First-principles data

DD-PBE0 on HSE06 geometries predicts that the N-Zr pair (N(i)–Zr(Hf)) in monoclinic hafnium dioxide (space group P2_1/c, monoclinic) (charge +2, spin 1/2, about C1 symmetry, nucleus: Hf with 7 O at 2.03 to 2.26 Å and 1 N at 2.93 Å, 2.93 Å from the atom with the most spin) (remark: the isotropic part lacks core polarization) has an isotropic ¹⁷⁷Hf hyperfine coupling a of 21.3 MHz and an axial ¹⁷⁷Hf hyperfine coupling b (A∥ = a + 2b) of 1.68 MHz.

DD-PBE0 on HSE06 geometries gives N on O's site next to Sr on Hf's site in HfZrO4 (space group Pc) (polar orthorhombic phase, Hf and Zr in alternate (001) planes, charge 0, spin 1/2, on the O site with 2 Hf and 1 Zr at a mean 2.11 Å, about C1 symmetry, nucleus: Hf with 7 O at 1.99 to 2.64 Å and 1 N at 2.17 Å, 2.17 Å from the atom with the most spin) (remark: the isotropic part lacks core polarization) an isotropic ¹⁷⁷Hf hyperfine coupling a of -14.7 MHz and an axial ¹⁷⁷Hf hyperfine coupling b (A∥ = a + 2b) of 0.90 MHz.

PBEsol on HSE06 geometries gives a Zn-on-Hf substitution (ZnHf) in zircon-type hafnium(IV) silicate (charge -1, spin 1/2, about Cs symmetry, nucleus: Hf with 8 O at 2.08 to 2.30 Å, 2.16 Å from the atom with the most spin) (remark: this charge is never the stable one; the isotropic part lacks core polarization) an isotropic ¹⁷⁷Hf hyperfine coupling a of -10.5 MHz and an axial ¹⁷⁷Hf hyperfine coupling b (A∥ = a + 2b) of -0.48 MHz.